{"formula": "amorphous InGaZnO4 with 6.9 OH per nm²", "case": "band of the rock of CH3 bonded to C (mixed with the skeletal bend at Al bonded to C and three O; the 4th highest in wavenumber of 4 such; one mode per cell) at the reacting site before the step O-AlMe(OiPr)* + H2O → O-Al(OH)(OiPr)* + CH4 (earlier: AlMe2(OiPr) monomer binds at O-H and loses Me as CH4), 1.2 nm² cell", "xc": "r2SCAN+rVV10", "remark": "such values missed their lab check in r2SCAN+rVV10; one small patch, and a learned potential made the glass", "harmonic wavenumber [cm-1]": 458, "harmonic wavenumber with D in place of H [cm-1]": 412}